r2SCAN predicts that La₂Li₃AlGa₄ in No. 115 has a near-Fermi-level density of states (DOS, window half-width ≈ 0.2 eV) of 0.545 states/eV per atom.

r2SCAN+SOC predicts that Ca₃Hg₂As₄ in No. 12 (with the lattice vectors of Ca₃Zn₂As₄) has a near-Fermi-level density of states (DOS, window half-width ≈ 0.2 eV) of 0.117 states/eV per atom.

r2SCAN+D3(BJ) predicts that NbSnS₂Se₂ in No. 164 (biaxially strained by +1% in the (0001) plane) has a near-Fermi-level density of states (DOS, window half-width ≈ 0.2 eV) of 0.371 states/eV per atom, an E_strain of 2.209 meV atom⁻¹ and an average in-plane stress (σxx + σyy)/2 (tensile > 0) of 1.621 GPa.

TPSS predicts that Nb₅Mn in No. 123 (-1% strain applied along the [100] axis) has a near-Fermi-level density of states (DOS, window half-width ≈ 0.2 eV) of 0.946 states/eV per atom.

PBEsol gives VBiO₃ in No. 221 (remark: not the ground state) a near-Fermi-level density of states (DOS, window half-width ≈ 0.2 eV) of 0.734 states/eV per atom, a spin polarisation in the vicinity of the Fermi level of 60.26 % and a max. atomic spin moment ms of 1.124 μ_B.

r2SCAN predicts that CoAl (cobalt aluminide) in No. 198 (with the lattice vectors of PtAl) has a near-Fermi-level density of states (DOS, window half-width ≈ 0.2 eV) of 0.908 states/eV per atom, a spin polarisation in the vicinity of the Fermi level of -72.84 % and a max. atomic spin moment ms of 1.302 μ_B.

BLYP gives TiTaFePt in No. 216 a near-Fermi-level density of states (DOS, window half-width ≈ 0.2 eV) of 1.240 states/eV per atom, a Fermi velocity averaged over the Fermi surface of 2.944 10⁵ m/s, a spin polarisation in the vicinity of the Fermi level of -2.79 % and a max. atomic spin moment ms of 1.673 μ_B.

SCAN gives Ba2AsVN4 in P4mm (on the lattice of Ba2PVN4) a near-Fermi-level density of states (DOS, window half-width ≈ 0.2 eV) of 0.182 states/eV per atom.